{"compound": "monoclinic La3ScAs4", "space_group": "C2/m", "method": "r2SCAN+rVV10", "net spin moment [μB per atom]": 0.0}